optB88-vdW on rev-vdW-DF2 geometries run on clean (111) facet of Cu2O, ordered monolayer of the carboxylic acid C12H24O2 (R-COOH → RCOO* + H*, R = undecyl, H* on a surface anion), molecular coverage 4.84 nm⁻², 3 per periodic cell (remark: this kind of calculation missed its lab check; such changes were mostly too negative; a non-stoichiometric surface may be more stable; not every molecule is bonded to the surface; protons moved, so the layer isn't quite the equation's product; includes a rearrangement of the surface) finished: WF shift vs. uncoated substrate (flat-band vacuum-level step) = -1.46 eV
optB88-vdW on rev-vdW-DF2 geometries run on bare (001) surface of the monoclinic polymorph of HfO2, ordered monolayer of the thiol C4H10S (R-SH → RS* + H*, R = butyl, H* on a surface anion), molecular coverage 2.53 nm⁻², 2 per periodic cell (remark: this kind of calculation missed its lab check; such changes were mostly too negative) finished: WF shift vs. uncoated substrate (flat-band vacuum-level step) = -1.03 eV